First-principles data

Ba3Cu4Al4 (I-43m) | r2SCAN meta-GGA | DOS at EF 1.07 per eV per atom
Y₂Fe₂RhIr₂B₄ (Fmmm) | r2SCAN meta-GGA | DOS at EF 0.38 per eV per atom
Sc₂ZrRh (Imm2) | r2SCAN meta-GGA | DOS at EF 0.80 per eV per atom
Ba₃In₅ (Cmcm) | r2SCAN meta-GGA | DOS at EF 0.38 per eV per atom
Th₂Tl (I4/mcm) | r2SCAN meta-GGA | DOS at EF 0.84 per eV per atom
Sc₅CoIr₄ (P4/mmm) | r2SCAN meta-GGA | DOS at EF 0.22 per eV per atom
La6RuIrAu2 (P21/c) | r2SCAN meta-GGA | DOS at EF 0.80 per eV per atom
HfTi₂Rh₃ (P4/mmm) | r2SCAN meta-GGA | DOS at EF 0.74 per eV per atom
Y8RhAg2 (C2/m) | r2SCAN meta-GGA | DOS at EF 0.68 per eV per atom
Hf₉Re₄B (P6₃/mmc) | r2SCAN meta-GGA | DOS at EF 0.55 per eV per atom
Ir₃Si (I4/mcm) | r2SCAN meta-GGA | DOS at EF 0.58 per eV per atom
Mo₂Pd₆Pt (C2/m) | r2SCAN meta-GGA | DOS at EF 0.88 per eV per atom